N12 run on monoclinic RbKTe5 in Cm, monoclinic finished: Debye temperature from elastic wave velocities = 118.2 K
SevenNet-0 (machine-learned potential) run on orthorhombic FePd3Ni2 in Cmmm, orthorhombic finished: ΔH_f = -0.01 eV per atom